the reaction RuF5* + Si* → RuF4* + SiF* on Ru(0001) | rev-vdW-DF2 | TS Ru···F distance (bond cleavage) 2.06 Å | length of the forming F-Si bond in the transition state 2.18 Å | magnitude of the TS imaginary frequency with the slab atoms held fixed 201 1/cm | net adsorbate charge at the transition state from Bader analysis -0.79 e | ΔE_ZPE‡ for the forward reaction -0.03 eV
surface reaction RuF* + H* → Ru* + HF* on the Al-terminated RuAl(100) surface | rev-vdW-DF2 (remark: an earlier saddle may be higher) | TS Ru···F distance (bond cleavage) 3.43 Å | length of the forming F-H bond in the transition state 1.08 Å | magnitude of the TS imaginary frequency with the slab atoms held fixed 218 1/cm | net adsorbate charge at the transition state from Bader analysis -2.37 e | ΔE_ZPE‡ for the forward reaction -0.03 eV